First-principles data

crystal  system  method  remark  result
an adlayer of atomic N on Ru(10-11)  0.93 nm² cell  r2SCAN+rVV10//rev-vdW-DF2  -  adlayer formation energy per adsorbate at 1.1/nm², with gas-phase N₂ as the reference state -1.31 eV; adlayer formation energy per adsorbate at 4.3/nm², with gas-phase N₂ as the reference state -1.16 eV; adlayer formation energy per adsorbate at 7.6/nm², with gas-phase N₂ as the reference state -0.93 eV; adlayer formation energy per adsorbate at 8.6/nm², with gas-phase N₂ as the reference state -0.87 eV; adlayer formation energy per adsorbate at 9.7/nm², with gas-phase N₂ as the reference state -0.71 eV; adlayer formation energy per adsorbate at 11.9/nm², with gas-phase N₂ as the reference state -0.38 eV
an adlayer of atomic N on Mo(111)  1.2 nm² cell  optB88-vdW//rev-vdW-DF2  -  adlayer formation energy per adsorbate at 0.8/nm², with gas-phase N₂ as the reference state -1.52 eV; adlayer formation energy per adsorbate at 5.8/nm², with gas-phase N₂ as the reference state -1.57 eV
atomic C adlayer on the Ni/Si-terminated NiSi(010) surface (b < a < c)  surface cell area 1.16 nm²  rev-vdW-DF2  not checked against measurements  E_f per adsorbate at 0.9 nm⁻² (average, referenced to CH₄(g) and H₂(g)) 1.79 eV; E_f per adsorbate at 3.5 nm⁻² (average, referenced to CH₄(g) and H₂(g)) 1.80 eV; E_f per adsorbate at 5.2 nm⁻² (average, referenced to CH₄(g) and H₂(g)) 2.03 eV; E_f per adsorbate at 6.9 nm⁻² (average, referenced to CH₄(g) and H₂(g)) 2.15 eV
NH₂ on Ir(111)  surface cell area 1.03 nm²  rev-vdW-DF2  -  E_f per adsorbate at 1.0 nm⁻² (average, referenced to NH₃(g) and H₂(g)) -0.50 eV; E_f per adsorbate at 3.9 nm⁻² (average, referenced to NH₃(g) and H₂(g)) -0.37 eV; E_f per adsorbate at 5.8 nm⁻² (average, referenced to NH₃(g) and H₂(g)) -0.27 eV; E_f per adsorbate at 7.8 nm⁻² (average, referenced to NH₃(g) and H₂(g)) -0.20 eV; E_f per adsorbate at 9.7 nm⁻² (average, referenced to NH₃(g) and H₂(g)) -0.10 eV; E_f per adsorbate at 11.6 nm⁻² (average, referenced to NH₃(g) and H₂(g)) -0.06 eV
layer of Ru adatoms on the Al-terminated (100) surface of RuAl  surface cell area 1.07 nm²  optB88-vdW//rev-vdW-DF2  not checked against measurements; lies above a mixture of thinner and denser layers in rev-vdW-DF2; the program warned about an electronic state  average formation energy per adsorbed species at 11.2 per square nanometre, referred to solid ruthenium 0.83 eV; average formation energy per adsorbed species at 13.0 per square nanometre, referred to solid ruthenium 0.75 eV
CN on W(110)  surface cell area 1.14 nm²  optB88-vdW//rev-vdW-DF2  -  average formation energy per adsorbate at a coverage of 0.9 nm⁻², relative to gas-phase CH₄, NH₃ and H₂ 0.31 eV; average formation energy per adsorbate at a coverage of 1.8 nm⁻², relative to gas-phase CH₄, NH₃ and H₂ 0.24 eV; average formation energy per adsorbate at a coverage of 2.6 nm⁻², relative to gas-phase CH₄, NH₃ and H₂ 0.29 eV; average formation energy per adsorbate at a coverage of 3.5 nm⁻², relative to gas-phase CH₄, NH₃ and H₂ 0.30 eV; average formation energy per adsorbate at a coverage of 4.4 nm⁻², relative to gas-phase CH₄, NH₃ and H₂ 0.44 eV; average formation energy per adsorbate at a coverage of 5.3 nm⁻², relative to gas-phase CH₄, NH₃ and H₂ 0.54 eV
SiH/t-MoSi₂(112), Si-terminated surface  surface cell area 1.24 nm²  rev-vdW-DF2  not checked against measurements; the surface itself rearranges  E_f per adsorbate at 13.7 nm⁻² (average, referenced to SiH₄(g) and H₂(g)) -0.06 eV
an adlayer of atomic Br on Sc/Si-terminated ScSi(010) (axes c < a < b)  1.16 nm² cell  optB88-vdW//rev-vdW-DF2  not checked against measurements; at best metastable in rev-vdW-DF2; the program warned about an electronic state  adlayer formation energy per adsorbate at 9.5/nm², with gas-phase Br₂ as the reference state -2.18 eV
adsorbate layer of SiH on TaSi₂(101̄2) with Si termination  surface cell area 1.53 nm²  r2SCAN+rVV10//rev-vdW-DF2  not checked against measurements; the surface itself rearranges  E_f per adsorbate at 7.9 nm⁻² (average, referenced to SiH₄(g) and H₂(g)) -0.53 eV; E_f per adsorbate at 11.8 nm⁻² (average, referenced to SiH₄(g) and H₂(g)) -0.30 eV
acac adlayer on mixed Al/Rh-terminated RhAl(110)  1.77 nm² cell, acac: acetylacetonate  rev-vdW-DF2  not checked against measurements  average formation energy per adsorbate at a coverage of 4.0 nm⁻², relative to gas-phase CH₄, H₂O and H₂ 4.52 eV; average formation energy per adsorbate at a coverage of 4.5 nm⁻², relative to gas-phase CH₄, H₂O and H₂ 4.62 eV
CHC on Cu(111)  surface cell area 0.9 nm²  rev-vdW-DF2  -  E_f per adsorbate at 1.1 nm⁻² (average, referenced to CH₄(g) and H₂(g)) 3.88 eV; E_f per adsorbate at 4.4 nm⁻² (average, referenced to CH₄(g) and H₂(g)) 3.93 eV; E_f per adsorbate at 5.5 nm⁻² (average, referenced to CH₄(g) and H₂(g)) 3.97 eV; E_f per adsorbate at 6.7 nm⁻² (average, referenced to CH₄(g) and H₂(g)) 4.03 eV; E_f per adsorbate at 7.8 nm⁻² (average, referenced to CH₄(g) and H₂(g)) 4.07 eV; E_f per adsorbate at 8.9 nm⁻² (average, referenced to CH₄(g) and H₂(g)) 4.20 eV
an adlayer of (CH3)3CN on Si-terminated Mo5Si3(110)  1.68 nm² cell  r2SCAN+rVV10//rev-vdW-DF2  not checked against measurements  average formation energy per adsorbate at a coverage of 4.2 nm⁻², relative to gas-phase CH₄, NH₃ and H₂ 2.46 eV
surface-bound CHC on the mixed Hf/N-terminated (100) plane of HfN  surface cell area 1.03 nm²  optB88-vdW//rev-vdW-DF2  not checked against measurements; the surface itself rearranges; at best metastable in rev-vdW-DF2; the program warned about an electronic state  E_f per adsorbate at 11.7 nm⁻² (average, referenced to CH₄(g) and H₂(g)) 3.77 eV
layer of N,N'-dimethylacetamidinate adsorbed on Rh(111)  1.57 nm² cell, Me-amd: N,N'-dimethylacetamidinate  rev-vdW-DF2  not checked against measurements; a forced packing, past saturation  average formation energy per adsorbate at a coverage of 4.5 nm⁻², relative to gas-phase CH₄, NH₃ and H₂ 4.11 eV
adlayer of atomic N on Ru/Si-terminated CsCl-type RuSi(110)  surface cell area 0.97 nm²  rev-vdW-DF2  not checked against measurements; the surface itself rearranges; lies above a mixture of thinner and denser layers in rev-vdW-DF2  adlayer formation energy per adsorbate at 10.3/nm², with gas-phase N₂ as the reference state 0.03 eV; adlayer formation energy per adsorbate at 13.4/nm², with gas-phase N₂ as the reference state 0.12 eV
adsorbate layer of OH on Al₃Ti(110) with Al termination  surface cell area 1.4 nm²  RPBE//rev-vdW-DF2  not checked against measurements; the surface itself rearranges; at best metastable in rev-vdW-DF2; may be far too high, as forms that rebuild the surface were set aside  E_f per adsorbate at 17.1 nm⁻² (average, referenced to H₂O(g) and H₂(g)) -0.79 eV
layer of Cl adatoms on the Si-terminated (111) surface of NiSi₂  surface cell area 1.15 nm²  rev-vdW-DF2  not checked against measurements; the surface itself rearranges  adlayer formation energy per adsorbate at 8.7/nm², with gas-phase Cl₂ as the reference state -1.87 eV; adlayer formation energy per adsorbate at 9.5/nm², with gas-phase Cl₂ as the reference state -1.78 eV; adlayer formation energy per adsorbate at 11.3/nm², with gas-phase Cl₂ as the reference state -1.64 eV
adsorbed layer of NH on Si-terminated C54-TiSi₂(111)  surface cell area 1.36 nm²  rev-vdW-DF2  not checked against measurements; the surface itself rearranges; a forced packing, past saturation  E_f per adsorbate at 16.9 nm⁻² (average, referenced to NH₃(g) and H₂(g)) -0.26 eV
adlayer of Me-amd on Al-terminated θ-CuAl2(001)  1.46 nm² cell, Me-amd: N,N'-dimethylacetamidinate  rev-vdW-DF2  not checked against measurements; the surface itself rearranges; at best metastable in rev-vdW-DF2; may be far too high, as forms that rebuild the surface were set aside  average formation energy per adsorbate at a coverage of 4.8 nm⁻², relative to gas-phase CH₄, NH₃ and H₂ 3.96 eV
adlayer of CoCp on Al/Co-terminated CoAl(110)  surface cell area 1.6 nm²  rev-vdW-DF2  not checked against measurements  mean reaction energy per adsorbate for forming the adlayer from Co(s), CH₄(g) and H₂(g), at 0.6 nm⁻² 4.87 eV; mean reaction energy per adsorbate for forming the adlayer from Co(s), CH₄(g) and H₂(g), at 2.5 nm⁻² 4.94 eV; mean reaction energy per adsorbate for forming the adlayer from Co(s), CH₄(g) and H₂(g), at 3.1 nm⁻² 5.09 eV
an adlayer of atomic P on Co(0001)  0.85 nm² cell  r2SCAN+rVV10//rev-vdW-DF2  not checked against measurements  E_f per adsorbate at 1.2 nm⁻² (average, referenced to PH₃(g) and H₂(g)) -1.22 eV
CH₃O on Ni(111)  surface cell area 0.85 nm²  optB88-vdW//rev-vdW-DF2  not checked against measurements  average formation energy per adsorbate at a coverage of 9.4 nm⁻², relative to gas-phase CH₄, H₂O and H₂ 0.94 eV; average formation energy per adsorbate at a coverage of 10.6 nm⁻², relative to gas-phase CH₄, H₂O and H₂ 1.13 eV
an adlayer of atomic Br on Al-terminated γ-TiAl(110)  1.37 nm² cell  r2SCAN+rVV10//rev-vdW-DF2  not checked against measurements; the surface itself rearranges; the slab's lower magnetic state isn't used  adlayer formation energy per adsorbate at 4.4/nm², with gas-phase Br₂ as the reference state -2.03 eV; adlayer formation energy per adsorbate at 5.8/nm², with gas-phase Br₂ as the reference state -2.03 eV; adlayer formation energy per adsorbate at 7.3/nm², with gas-phase Br₂ as the reference state -2.02 eV
adsorbate layer of OH on Al₃Ta(110) with Al termination  surface cell area 1.4 nm²  r2SCAN+rVV10//rev-vdW-DF2  not checked against measurements; the surface itself rearranges; may be far too high, as forms that rebuild the surface were set aside  E_f per adsorbate at 12.9 nm⁻² (average, referenced to H₂O(g) and H₂(g)) -1.54 eV